Calculations on ScCrPt6 (P4/mmm) with DFT-r2SCAN yield a DOS(EF) (with SOC) of 1.02 per eV per atom and an E_coh (SOC) of 5.48 eV/atom. With r²SCAN+U, we obtain for Na2BiNi2O6 (C2/m) a DOS(EF) (with SOC) of 0.22 per eV per atom.